compound	space group	system	method	remark	result
VTa2NbC4	Pmm2	uniaxial ε_[100] = -2.25%, ε⊥ = 0	PBEsol	-	strain energy Es 10.59 meV/atom; uniaxial stress (tension positive) -14.38 GPa
SrTiO3	Amm2	+1.6% uniaxial strain along [100]	PBEsol	-	strain energy Es 2.417 meV/atom; uniaxial stress (tension positive) 4.254 GPa
CSi9	Cm	-2.4% axial strain in the [001] direction	Tersoff (force field)	-	strain energy Es 6.352 meV/atom; uniaxial stress (tension positive) -4.817 GPa
Ga7N2P5	R3m	+1.5% (0001) biaxial strain	PET-OMat-S (machine-learned potential)	-	strain energy Es 4.578 meV/atom; average of the two in-plane principal stresses (tension taken as positive) 2.636 GPa
Fe3Co5B4	Amm2	+1% axial strain in the [010] direction	PET-OMat-S (machine-learned potential)	-	strain energy Es 0.706 meV/atom; uniaxial stress (tension positive) 2.603 GPa
CuGaW2O8	P2	+1.5% biaxial strain in the (100) plane	PBEsol	-	strain energy Es 3.839 meV/atom; average of the two in-plane principal stresses (tension taken as positive) 4.111 GPa
MgCd3Zn4O8	P3m1	+1.5% (0001) biaxial strain	PBE	-	strain energy Es 2.742 meV/atom; average of the two in-plane principal stresses (tension taken as positive) 2.180 GPa
Pb2TeS	R-3m	+2% axial strain in the [11-20] direction	HSE06	doubtful: it includes the strain energy of another functional's geometry	strain energy Es -0.097 meV/atom
cubic gallium antimonide	-	+1% axial strain in the [001] direction	PBE	-	strain energy Es 0.410 meV/atom; uniaxial stress (tension positive) 0.536 GPa
Sr2BN2Br	R-3m	-3% (0001) biaxial strain	revPBE+D3(BJ)	-	strain energy Es 11.55 meV/atom; average of the two in-plane principal stresses (tension taken as positive) -2.968 GPa
NaSbSeTe	-	two-dimensional structure, uniaxial strain εxx = +1.2%, x ∥ shortest lattice vector	RPBE	-	strain energy Es 0.585 meV/atom; σ2D (uniaxial, tensile positive) 0.696 N/m
MoSSe	-	two-dimensional structure, both in-plane lattice constants changed by -1%	r2SCAN	-	strain energy Es 3.342 meV/atom; mean in-plane stress (σxx + σyy)/2 (negative in compression) -1.653 N/m
Mo4GaSe8	F-43m	+0.8% biaxial strain in the (001) plane	PET-OMat-S (machine-learned potential)	-	strain energy Es 1.040 meV/atom; average of the two in-plane principal stresses (tension taken as positive) 0.999 GPa
MnFe5Se6	P-3m1	+1.2% (0001) biaxial strain	LDA	doubtful	strain energy Es 2.908 meV/atom
cadmium(II) iodide (CdI2)	-	two-dimensional structure, both in-plane lattice constants changed by -0.8%	PBEsol	-	strain energy Es 0.785 meV/atom; mean in-plane stress (σxx + σyy)/2 (negative in compression) -0.296 N/m
Mn2FeCo	Pmmm	+1.5% biaxial strain in the (001) plane, other dimensions held	SevenNet-l3i5 (machine-learned potential)	doubtful: it relaxed to a cell whose proportions differ from the given one's by over 8%	strain energy Es 8.228 meV/atom; average of the two in-plane principal stresses (tension taken as positive) 7.629 GPa
NbS2Cl2	C2/m	-1.6% axial strain in the [100] direction	LDA	-	strain energy Es 1.159 meV/atom; uniaxial stress (tension positive) -1.205 GPa
GeSi5N8	Pm	-2.25% axial strain in the [001] direction	GFN1-xTB (tight binding)	-	strain energy Es 3.992 meV/atom; uniaxial stress (tension positive) -4.816 GPa
Cu2InGaO4	P-6m2	+0.75% axial strain in the [0001] direction	r²SCAN+D4	-	strain energy Es 0.748 meV/atom; uniaxial stress (tension positive) 2.639 GPa
InAl4P2As3	R3m	+2% axial strain in the [0001] direction	GFN1-xTB (tight binding)	-	strain energy Es 2.815 meV/atom; uniaxial stress (tension positive) 2.010 GPa
Sr2TiNbO6	P4/mmm	-2% biaxial strain in the (001) plane	RPBE	-	strain energy Es 12.38 meV/atom; average of the two in-plane principal stresses (tension taken as positive) -7.860 GPa
Ge5Si9	R3m	-1% (10-10) biaxial strain	Tersoff (force field)	-	strain energy Es 2.440 meV/atom; average of the two in-plane principal stresses (tension taken as positive) -1.905 GPa
LuZn3PAs2	P-6m2	-1% axial strain in the [0001] direction	rev-vdW-DF2	-	strain energy Es 1.142 meV/atom; uniaxial stress (tension positive) -1.460 GPa
Sn3Ge3Si4	Imm2	+3.6% (100) biaxial strain	GFN1-xTB (tight binding)	-	strain energy Es 22.11 meV/atom; average of the two in-plane principal stresses (tension taken as positive) 3.524 GPa
Rb2Pd3Se4	Fddd	-1.5% biaxial strain in the (001) plane	MACE-MPA-0+D3(BJ) (machine-learned potential)	-	strain energy Es 2.049 meV/atom; average of the two in-plane principal stresses (tension taken as positive) -0.857 GPa
ZnSnPAs	Pmm2	+1% axial strain in the [010] direction	PBE	-	strain energy Es 0.677 meV/atom; uniaxial stress (tension positive) 0.914 GPa
wurtzite indium(III) antimonide	-	-2% (0001) biaxial strain	PET-OMAD-S (machine-learned potential)	-	strain energy Es 7.087 meV/atom; average of the two in-plane principal stresses (tension taken as positive) -1.699 GPa
Fe2PdNi	P4/mmm	-1.5% (001) biaxial strain	MACE-MPA-0 (machine-learned potential)	-	strain energy Es 3.929 meV/atom; average of the two in-plane principal stresses (tension taken as positive) -3.468 GPa
Ga2TeSe	-	sheet, +2% uniaxial strain along a shortest lattice vector	PBEsol	-	strain energy Es 2.325 meV/atom; σ2D (uniaxial, tensile positive) 1.183 N/m
orthorhombic indium monosulfide	Pnnm	-0.75% (001) biaxial strain	r2SCAN	doubtful: it includes the strain energy of another functional's geometry	strain energy Es 4.442 meV/atom
delafossite CuInO2	R-3m	+1% biaxial strain in the (10-10) plane	PBE+D3(BJ)	-	strain energy Es 1.943 meV/atom; average of the two in-plane principal stresses (tension taken as positive) 2.556 GPa
Bi4Sb2Te9	C2/m	+1.5% biaxial strain in the (001) plane	PBE+D3(BJ)	-	strain energy Es 2.913 meV/atom; average of the two in-plane principal stresses (tension taken as positive) 0.933 GPa